* polar orthorhombic (Pca21) Hf0.5Zr0.5O2 with Sr on 3.12% of the cation sites and W on 3.12% of the cation sites, stress-free, one quasi-random Hf15Zr15SrWO64 cell, single domain, axis 1 the long one and 3 along the polarization as counted from fluorite: DFT (PBEsol) (remark: not checked against measurements) elastic constant C44 82 GPa, elastic constant C55 80 GPa, elastic constant C66 119 GPa
* bare GaAs(110), band of the rock of CH3 bonded to N (mixed with the umbrella of CH3 bonded to Si; the higher in wavenumber of 2 such; one mode per cell) at the reacting site after the step SiMe3(NMe2) → SiMe3* + NMe2*, 1.4 nm² cell: rev-vdW-DF2 (remark: the product may have lower forms) harmonic wavenumber 1226 cm-1
* formation of Al(GeH$_{2}$F)F$_{2}$ from AlF$_{3}$ and GeH$_{2}$ via gas-phase insertion: ωB97X-D3(BJ) (remark: a species has a lower isomer) reaction entropy at 298 K and 1 bar -121.7 J/(mol K), zero-point contribution to the reaction enthalpy 13.3 kJ/mol
* BN (F$\bar{4}$3m, no. 216), Cr replacing B (CrB), charge -2, spin 5/2, about Td symmetry, nucleus: N with 4 B at 1.55 to 1.59 Å, 3.0 Å from the atom with the most spin, mean of 12 alike: r2SCAN on HSE06 geometries (remark: in a test radical the isotropic part was over 25% off the all-electron value) isotropic ¹⁴N hyperfine coupling a 1.76 MHz, axial ¹⁴N hyperfine coupling b (A∥ = a + 2b) 0.21 MHz
* otherwise H-terminated 4H-SiC(0001) with bilayer steps, reaction H(g) + NH2* → NH* + H2(g) (abstraction by a radical) at a surface C atom at a step's edge, a neighbouring C bears H, 2.62 nm² cell: r2SCAN+rVV10 (remark: this method missed its lab check on barriers) activation barrier (from the adsorbed state) 0.09 eV, transition-state energy (relative to the separated reactants) -0.06 eV, reverse barrier (from the adsorbed products) 0.68 eV, overall barrier (largest rise from any state to a later one, desorption included) 0.09 eV
* reaction W(CH3)6(g) + 3 chd(g) → W(s) + 3 C6H6(g) + 6 CH4(g), chd: 1,3-cyclohexadiene: optB88-vdW//rev-vdW-DF2 (remark: this method missed its lab check, putting depositions too far uphill) electronic reaction energy -7.68 eV, reaction free energy with each gas at 1 bar (200 °C) -10.73 eV, reaction free energy with each gas at 1 bar (300 °C) -11.32 eV, reaction free energy with each gas at 1 bar (400 °C) -11.91 eV
* the reaction Mo(acac)3* → Mo(acac)2* + acac* on Mo(110) precovered with 9.1 H per nm², 1.75 nm² cell, acac: acetylacetonate: RPBE//rev-vdW-DF2 (remark: it binds differently on the clean surface) energy of the transition state less that on the clean surface, both relative to the gas 0.04 eV
* perovskite BaTiO$_{3}$ with 1 La and 1 K co-substituted on the Ba site in 8 formula units, lowest arrangement found, stress-free, space group Cm, pseudocubic axes a ≤ b ≤ c: DFT (PBEsol) (remark: not checked against measurements) lattice constant a 3.961 Å, lattice constant b 3.961 Å, lattice constant c 3.976 Å, volume per formula unit 62.37 Å³, mean bond angle at the anions that join octahedra 172.4 degrees, largest deviation of a cell angle from 90° 0.1 degrees
* gallium zinc oxide (amorphous, 1 Ga per 2 Zn), Zn atom (bonded to 3 O and 1 H; to 4 O without the defect; 1.70 Å from the defect) at an O vacancy holding one H (charge -1; as H on metal; the missing O was bonded to 4 Zn; nearest metals Zn at 1.7 Å, Zn at 2.0 Å, Zn at 2.3 Å, Zn at 2.7 Å and Zn at 3.3 Å): DFT (r2SCAN) (remark: such values missed their lab check; a learned potential made the glass; it may ionize in a larger cell; metals trap two of the electrons, and in HSE06 such forms are almost never as stable as charge +1; includes a lasting rearrangement of the glass) quadrupole coupling C_Q of ⁶⁷Zn 21.5 MHz, field-gradient asymmetry η 0.19
* polar Pca2_1 Hf$_{0.5}$Zr$_{0.5}$O$_{2}$(001) slab between the (110) faces of two molybdenum electrodes shorted together, 8 cation planes thick, ordered alloy, bcc Mo strained to fit the film, abrupt single-domain model, polarization counted from cubic fluorite, with W in place of the metal of the electrode's first plane at its top interface: PBEsol on r2SCAN+rVV10 geometries (remark: not checked against measurements; such voltages were far off in lab checks, mostly with the wrong sign) built-in voltage (top electron barrier minus bottom, at zero displacement field) 0.16 V
* CH$_{3}$OH(a) → CH$_{2}$OH(a) + H(a) on the Rh(211) surface with a preadsorbed chlorine density of 5.6 atoms/nm², 1.07 nm² cell: harmonic transition-state theory on rev-vdW-DF2 (remark: this method missed its lab check on clean surfaces' barriers; the barrier may be too high, as the path starts above the reactants' lowest state) log10 of the forward rate constant in s⁻¹ (200 °C) 5.9, log10 of the forward rate constant in s⁻¹ (300 °C) 7.1, log10 of the forward rate constant in s⁻¹ (400 °C) 7.9, log10 of the backward rate constant in s⁻¹ (300 °C, per site at unit coverages) 9.0
* diamond cubic Si (Fd-3m), Pt on Si's site next to Sb on Si's site, net spin 0 μB at charge +1 and 1 μB at charge 0: DFT (r2SCAN) (remark: this method missed its lab check) transition level above valence band (+1/0) 0.38 eV, transition level below conduction band (+1/0) 0.39 eV